Computed values

According to BEEF-vdW, BaCu2Se2 [Pnma] (+3% biaxial strain in the (001) plane) has an optical transition energy (median) of 3.606 eV, a total energy per atom referenced to zero strain of 10.51 meV/atom and an avg. in-plane stress (+ = tension) of 2.297 GPa.
At the EAM (force field) level, Fe7Ni [Cmmm] shows a softest optical mode frequency at q = 0 (negative if unstable) of 28.11 cm^-1.
According to OFR2, rhombohedral Ga₅Al₂As₄P₃ [R3m] (remark: doubtful: it includes the strain energy of another functional's geometry) has a formation energy of -0.5 eV per atom.
At the PET-OMat-S (machine-learned potential) level, MnPt4Ni3 [I4/mmm] shows an atomic volume of 14 A^3/atom.
According to r²SCAN, rhombohedral MgLa₄Ag₂Zn [R3̄m] ([0001] axis strained uniaxially by -0.5%) has a calculated band-gap energy of 0.0 eV.
According to GGA-PBEsol, Zn7CuO8 [P4/mmm] has an atomic volume of 10 A^3/atom.
At the GGA-PBEsol level, trigonal AlGa₃AsSb₃ [P3m1] (+2% (0001) biaxial strain) shows an atomic volume of 28 A^3/atom.
At the r²SCAN level, tetragonal Sr₆CTeCl₆ [P4/mmm] shows an atomic volume of 32 A^3/atom.
According to GGA-PBEsol, hexagonal Zr₄GaSnC₂ [P6̄m2] has a formation energy of -0.9 eV per atom.
At the r²SCAN level, RuCo3Ag [R3m] shows a lattice parameter a of 2.633 angstrom, a unit-cell parameter c of 32.31 angstrom, a crystal density of 9.905 g cm⁻³, a mean distance to the closest neighbouring atom of 2.518 angstrom, a minimum distance from Co to its nearest neighbors of 2.442 angstrom and a longest Co bond length in the first coordination shell of 2.767 angstrom.
According to HSE, vacancy-ordered double perovskite Rb2SeBr6 [Fm-3m] (at 8 GPa) has a calculated min. direct gap of 2.487 eV and a reciprocal of the direction-averaged inverse hole effective mass of 0.916 mₑ.
At the HSE level, trigonal HfTi₅C₄ [P3m1] shows a softest optical mode frequency at q = 0 (negative if unstable) of -36.17 cm^-1.